Task: estimate the PBEsol+DMFT result for Fe₄Bi₂O₉ (space group Pbam) (remark: not the ground state).
Answer: largest lasting moment of a d shell in the paramagnet 4.716 μB and largest instantaneous moment of a d shell 4.742 μB

Q: What does PBEsol+DMFT give for Ga₂Co₃Ge₂ (space group C2/m)?
A: The largest lasting moment of a d shell in the paramagnet is 0.210 μB, the largest instantaneous moment of a d shell is 1.373 μB and the mass enhancement of the quasiparticles is 1.365.